We ran DFT-PBEsol on Ca4NAsTe (Cmcm) and found that its theoretical band gap is 0.64 eV.
When CuGaS2 (P63/mmc) is calculated with DFT (r2SCAN), the orientationally averaged effective hole mass (harmonic average) is 0.644 m₀. When CuGaS2 (chalcopyrite, I-42d) is measured, the hole mass is 0.69 m_e.
We ran MACE-MPA-0 (machine-learned potential) on Mg5OTe4 (I-4m2) and found that its ΔH_f is -1.09 eV per atom.
When V2Se (P4/nmm) is calculated with HSE06+D3(BJ), the density of electronic states g(E) within roughly 0.4 eV on either side of the Fermi level is 0.482 states/eV per atom.
When RbCl2F (P4/mmm) is calculated with LAK, the ΔH_f is -1.62 eV per atom.
We ran optB88-vdW on SrNbNO2 (P4mm) (under +1.5% shear between [100] and [001]) and found that its strain energy is 0.690 meV/atom and its shear stress τ is 1.053 GPa.
When Si4C3Ge (P-43m) (+3% biaxial strain in the (001) plane, other dimensions held) is calculated with DFT (r2SCAN), the strain energy is 26.33 meV/atom and the average in-plane stress (tensile positive) is 10.47 GPa.
When Nb (Fddd) (under 9 GPa pressure) is calculated with PBEsol+DMFT, the largest screened d-shell local moment in the paramagnetic phase is 0.095 μB, the maximum equal-time d-shell moment is 1.728 μB and the mass enhancement m*/m is 1.105.
We ran PET-OMAD-S (machine-learned potential) on Cs2PdH4 (P42/mnm) (under uniaxial strain of +2.4% in the [001] direction) and found that its atomic volume is 23.5 A^3/atom.
We ran DFT (r2SCAN) on YNbO4 (P2/c) (under 5 GPa pressure) and found that its min. optical phonon freq. at Γ (imag. as negative) is 146.4 cm-1, its average high-frequency dielectric constant is 4.593 and its polarization-averaged long-wavelength refractive index is 2.143.
When Y3TaO7 (Cmcm) is calculated with hybrid DFT (HSE06) (remark: doubtful: it includes the strain energy of another functional's geometry), the ΔH_f is -3.57 eV per atom.
We ran DFT-PBEsol on Ti3Ni2Ag3 (P-62m) and found that its min. optical phonon freq. at Γ (imag. as negative) is 78.31 cm-1.
When AlZrTa (Cmme) is calculated with DFT-PBEsol, the min. optical phonon freq. at Γ (imag. as negative) is 28.87 cm-1.
When In5AlN5As (P3m1) is calculated with DFT (r2SCAN), the atomic volume is 16.4 A^3/atom.
When Al4GeO8 (C2/m) (under uniaxial strain of -2% in the [100] direction) is calculated with DSH, the theoretical band gap is 8.03 eV.
When Ti2WC2Si (P63mc) is calculated with DFT-PBEsol, the elastic stiffness constant C33 is 378.0 GPa, the elastic stiffness constant C44 is 190.2 GPa, the ν_VRH is 0.245, the speed of sound (longitudinal, polycrystalline) is 7.276 km/s, the transverse wave speed c_T in a polycrystalline solid is 4.228 km/s and the Debye temperature Θ_D from the average sound velocity is 616.3 K.